DFT-HSE06 gives CdPd2 in P6_3/mmc (remark: doubtful: it includes the strain energy of another functional's geometry) a ΔEf of -0.4 eV per atom.